{"formula": "SnSi2", "sg": "P2/m", "case": "neutral Si vacancy (site 4 of 4), 24-atom cell, Si-rich", "xc": "r2SCAN", "remark": "doubtful", "formation energy [eV]": 1.5}